Calculated properties

Calculations on (111) cleavage through a layer of interstitial O in Ir (iridium) (space group Fm-3m, No. 225) (3.91 O atoms/nm² (1 per 4 primitive surface cells), charge-neutral supercell, cleaved between atomic layers 2.22 Å apart) with r2SCAN yield a rigid decohesion energy at an opening of 2.2 Å of 3.159 J/m² and an unrelaxed cleavage energy at full separation of 3.338 J/m².
With TASK, we obtain for indium on the phosphorus site near the Al2O3/indium-terminated InP(001) interface (7.8 Å into the InP from interface 2, the lower cation-terminated (001) face of InP against Al2O3, at a site bonded to 4 In) (remark: one site in one model; one charge is only metastable; includes a wider rearrangement of the stack; its depth differs with its charge; the same calculation in HSE06 missed its lab check) a thermodynamic charge transition level ε(+4/+2) referenced to the InP valence band maximum of -0.10 eV.
Calculations on an O atom (bonded to 2 Ga and 2 Zn; to 2 Ga and 1 Zn without the defect; 3.01 Å from the defect) at an O vacancy (charge 0; the missing O was bonded to 2 Ga and 1 Zn; nearest metals Ga at 1.6 Å, Zn at 1.8 Å, Ga at 2.3 Å, Ga at 2.5 Å and Zn at 3.4 Å) in amorphous GaZnO_x (Ga/Zn = 2/1) with HSE06 on r2SCAN geometries (remark: such values missed their lab check; a learned potential made the glass) yield a ¹⁷O quadrupole coupling constant (C_Q) of -2.71 MHz.
With r2SCAN with half a core hole, we obtain for an O atom (neighbours Zn at 2.01 Å (which has 4 O), Zn at 2.06 Å (4 O), In at 2.21 Å (5 O), In at 2.22 Å (5 O)) in InGaZnO4 (amorphous, quench rate = 270 K/ps) (pristine, quenched model 8, 1 eV broadening, energies calibrated against the measured ZnO peak) (remark: such values missed their lab check; a learned potential made the glass) an O K-edge onset energy (σ = 0.25 Mb) of 531.68 eV, an O K-edge XAS centroid (528–548 eV) of 538.30 eV, an E_peak (O K-edge XAS, peak 1 of 3) of 533.9 eV, an O K-edge absorption peak energy (2nd of 3 peaks) of 536.7 eV and an O K-edge XANES peak position (peak 3 of 3) of 542.3 eV.
Calculations on the reaction RhH(CO)4* → Rh(CO)4* + H* on Rh(111) precovered with 9.9 H per nm² (1.01 nm² cell) with harmonic transition-state theory on optB88-vdW//rev-vdW-DF2 (remark: the same calculation in rev-vdW-DF2 missed its lab check on clean surfaces' barriers; may be too fast, as any rise to the separated fragments isn't counted) yield a base-10 logarithm of the reaction probability per incident gas molecule at 300 °C, if not blocked by the layer of 0.0.
With PBEsol, we obtain for Ga2O3 (gallium sesquioxide) (space group R-3c, No. 167) (α-Al2O3 structure type, tensile axis ∥ [0001], other σij = 0) (remark: not checked against measurements; in r2SCAN an instability sets in before the peak) a nominal tensile strain at the stress maximum of 20 %.
With DD-PBE0 on HSE06 geometries, we obtain for the Sb-vacancy pair (Sb(Ge)–V(Ge)) in rutile germanium(IV) oxide (space group P4_2/mnm, No. 136) (charge -2, spin 1/2, about C1 symmetry, nucleus: Ge with 6 O at 1.87 to 1.94 Å, 3.27 Å from the atom with the most spin) (remark: the isotropic part lacks core polarization) a ⁷³Ge isotropic HF parameter a of 1.42 MHz and a ⁷³Ge axial hyperfine parameter b (defined by A∥ = a + 2b) of -0.08 MHz.
Calculations on the reaction Ge-Ge + HF → Ge-F + H-Ge of one molecule with one Ge-Ge bond in a-GeSe (mean of representative bonds, n = 3) with r2SCAN on r2SCAN+rVV10 geometries (remark: barely checked against measurements; a learned potential made the glass; probably about 0.2 eV too low, to judge by coupled cluster on molecules; many such bonds gave no path) yield an ETS (vs. free gas + empty glass) of 1.61 eV and a barrier height from the molecule's lowest-energy configuration adjacent to the bond of 1.63 eV.
Calculations on W(CO)6 on the rutile SnO2 (110) surface, bare (coverage 0.78 × 10¹⁴ cm⁻², molecular state) with RPBE-D3//r2SCAN+rVV10 (remark: not checked against measurements; depends on the slab's thickness) yield an adsorption energy, negative when adsorption is favourable of -0.63 eV.
Calculations on N on O's site with added H near the interface of amorphous SiO2 on amorphous InGaZnO4 (6.5 Å into the amorphous InGaZnO4 from interface 1) with HISS (remark: one site in one model; not checked against measurements) yield a binding energy of H relative to a free H atom (positive if bound), charge state 0 before and after binding of 4.41 eV and an energy gain on capture of a free H atom (positive if bound), Fermi level at the a-InGaZnO4 conduction band minimum of 3.31 eV.
Calculations on Mg on Al's site next to Zn on Al's site in α-Al2O3 (space group R-3c) (charge +1, spin 3/2, about C1 symmetry, nucleus: O with 3 Al at 1.84 to 1.96 Å and 1 Zn at 1.93 Å, 6.58 Å from the atom with the most spin) with PBEsol on HSE06 geometries yield an isotropic hyperfine parameter a for ¹⁷O of -5.50 MHz, a ¹⁷O dipolar hyperfine coupling T (A∥ = a_iso + 2T) of -8.31 MHz, a ¹⁷O quadrupolar coupling constant CQ of -4.13 MHz and a local spin population from Voronoi analysis of 0.153 electrons.
With PBEsol ΔSCF on r2SCAN+rVV10 geometries, we obtain for an Al atom (bonded to C and 2 Cl, and to 2 Mo of the surface) of intact adsorbed AlMeCl2 on clean Mo(110) surface (adsorbed at an areal density of 0.89/nm²) (remark: not checked against measurements; at best metastable, as a reacted form is lower) a core-level Al 2p3/2 binding-energy shift (relative to Al bonded to C and 2 Cl in gaseous AlMeCl2, after adding the adsorbate-free surface's work function) of -3.48 eV.
With rev-vdW-DF2, we obtain for Al(CH3)2Cp adsorbed on Al/Cu-terminated θ-CuAl2(101) (remark: this method missed its lab check on binding energies) a G_ads (harmonic), 10 Pa, 200 °C of 0.13 eV, a G_ads (harmonic), 10 Pa, 300 °C of 0.40 eV and a G_ads (harmonic), 10 Pa, 400 °C of 0.68 eV.
Calculations on a surface C atom (bonded to 3 H, and to C of the adsorbate; 0.4 Å above the adsorbate-free surface's top heavy atom) beside reacted AlMe2Cl (split into CH3AlCl (on O) and C2H6 (with CH3 from the slab, with no bond to the surface)) on (101) surface of α-cristobalite SiO2 with OCH3 at a coverage of 4.9 nm⁻² (adsorbed at an areal density of 0.61/nm²) with r2SCAN on r2SCAN+rVV10 geometries (remark: other products may be lower) yield a ground-state q_Bader(C) of 0.04 e and a C Bader charge (core-hole state, incl. hole charge) of -1.11 e.
With HSE06, we obtain for the Al-N pair (Al(Zr)–N(O)) in ordered Hf0.5Zr0.5O2 (space group Pc, No. 7) (polar orthorhombic phase, Hf and Zr in alternate (001) planes, charge +3, spin 1/2, on the O site with 1 Hf and 2 Zr at a mean 2.11 Å, about C1 symmetry, nucleus: O with 1 Al at 1.90 Å, 1 Zr at 2.16 Å and 2 Hf at 2.22 to 2.27 Å, 2.59 Å from the atom with the most spin) an isotropic hyperfine parameter a for ¹⁷O of -0.66 MHz, a ¹⁷O dipolar hyperfine coupling T (A∥ = a_iso + 2T) of -2.11 MHz, a ¹⁷O quadrupolar coupling constant CQ of -2.06 MHz, an electric field gradient asymmetry parameter of 0.46, a local spin population from Voronoi analysis of 0.011 electrons and a p-projected spin magnetization within the atom's PAW sphere of 0.008 electrons.
With r2SCAN, we obtain for Pt hopping between interstitial positions in Mo2C (molybdenum hemicarbide) (space group Pbcn, No. 60) (b > c > a) a QB(Pt, TS) from Bader charge analysis of -0.68 e, a local magnetic moment on Pt in the transition state of 0 μ_B, a transition-state relaxation volume of 17.5 Å^3, a shortest Pt-C interatomic distance at the saddle point of 2.27 Å and a shortest Pt-Mo interatomic distance at the saddle point of 2.38 Å.
Calculations on a Ga atom (neighbours O at 1.85, 1.96, 2.03 and 2.04 Å; H at 1.75 Å; nearest metal Ga at 2.94 Å; 1.75 Å from the defect) at an O vacancy holding two H (charge +2; as one H on metal and a hydroxyl; the missing O was bonded to 1 In and 2 Ga; nearest metals Ga at 1.9 Å, In at 2.2 Å, Ga at 2.5 Å, Ga at 2.8 Å and Ga at 3.6 Å) in amorphous InGaO_x (In/Ga = 1/2) with LAK ΔSCF on r2SCAN geometries (remark: not checked against measurements; a learned potential made the glass; without the cell's charged background, about 0.2 eV higher per unit of positive charge) yield a ΔBE(Ga 2p) relative to the Ga mean in the defect-free film of 0.32 eV.
Calculations on a recoiling F atom in AlF3 (α-AlF3 structure, bonded to 2 Al, 176-atom cell at 0 K, kicked about 3° off [-1010], 78° from pointing at a bonded neighbour, on a line that passes 0.2 Å from the F atom 3.4 Å ahead, one trajectory after a recoil of 20.6 eV) with r2SCAN molecular dynamics yield a number of Al lattice sites left unoccupied of 0.00, a number of F lattice sites left unoccupied of 1, a number of displaced atoms remaining (interstitial, off-site or antisite) of 1, a like-atom replacement count of 2 and a final PKA displacement of 3.4 Å.
With rev-vdW-DF2, we obtain for adsorbed Co(CO)3(NO) on CoAl(110) (mixed Al/Co termination, Al precoverage 14.3 nm⁻²) (supercell area of 0.91 nm²) (remark: the surface itself rearranges; the layer rearranges into a lower form than its reference; an adsorbed state may be short-lived) a work function shift upon adsorption of 0.75 eV and an upper end of the adsorbate's harmonic vibrational spectrum of 2021 cm^-1.
Calculations on the abstraction reaction RhH(CO)4 + F → Rh(CO)4 + HF in the gas phase with PBE0-D3(BJ)//ωB97X-D3(BJ) (remark: the same calculation in ωB97M-V missed its lab check on activation energies) yield an enthalpic barrier at 298 K from infinitely separated reactants along the doublet reaction path of -106.6 kJ/mol.
With RPBE//rev-vdW-DF2, we obtain for the reaction Ru(acac)2(CO)2* → Ru(acac)(CO)2* + acac* on Ru(10-15) precovered with 1.2 acac per nm² (1.69 nm² cell, acac: acetylacetonate) (remark: the clean surface was searched harder than the layer; DFT didn't follow the whole path; it binds differently on the clean surface; the clean surface's value is doubtful; the top lies below the separated reactants or products) an ETS(covered) − ETS(clean), both relative to the gas phase of 1.14 eV.
With r2SCAN, we obtain for a Ga atom (bonded to 4 O; 3.77 Å from the defect) at interstitial H (charge -1; as a hydroxyl; nearest metals Zn at 2.4 Å, Ga at 2.4 Å, Ga at 2.4 Å, Ga at 2.5 Å and Ga at 2.7 Å) in amorphous 1:4:1 indium-gallium-zinc oxide (remark: such values missed their lab check; a learned potential made the glass; metals trap two of the electrons, and in HSE06 such forms are almost never as stable as charge +1; includes a lasting rearrangement of the glass) a ⁷¹Ga QCC (C_Q) of -10.8 MHz and a quadrupolar asymmetry parameter ηQ of 0.42.
Calculations on the adsorbed product of the step O-H* + ZnEt2 → O-ZnEt* + C2H6 on Si0.5Ge0.5(100), with OH on each dimer's Si and H on its Ge, on alternate sides of the row (coverage 0.82 per nm²) with r2SCAN on r2SCAN+rVV10 geometries (remark: one random arrangement of the alloy; the product may have lower forms) yield a ΔVL on adsorption with respect to the adsorbate-free substrate of -0.21 eV.
With r2SCAN+rVV10, we obtain for an F atom (in C4HF6; bonded to C; F-C 1.30 Å; one of 2 alike) of reacted hexafluorobutadiene (turned into C4HF6 (with H from the slab, on Hf and O)) on hydroxylated monoclinic HfO2(001), with 7.6 bridging OH per nm² (coverage 0.95 per nm²) (remark: other products may be lower) a Δz above the uppermost heavy atom of the adsorbate-free surface of 4.8 Å.